First-principles data

PET-OMAD-S (machine-learned potential) predicts that the (100) facet of orthorhombic In3As2Sb (space group Imm2) (thickness t = 8.9 Å) has a surface energy of 0.47 J/m2.